Simulation summary

compound & space group & system & functional & result \\
\hline
η-AuSn4 & Ccce & +0.8% biaxial strain in the (001) plane & r²SCAN & maximum first-shell Au–neighbour separation r_max 2.907 Å; strain component in the direction normal to (001) -0.720 % \\
Ag10 Au1 Pt1 & Fmmm & +3% biaxial strain in the (100) plane & r²SCAN & maximum first-shell Au–neighbour separation r_max 2.986 Å; strain component in the direction normal to (100) -2.417 % \\